r2SCAN meta-GGA run on La3P2Pt3 [Cmcm, no. 63], (001) face, 7.7 Å film finished: E_vac − E_F = 3.82 eV
rev-vdW-DF2 run on As2Nb5Si [C2/c, no. 15], neutral Si vacancy (VSi), 32-atom cell, from the pure elements (remark: doubtful: it includes the strain energy of another functional's geometry) finished: E_form = 2.75 eV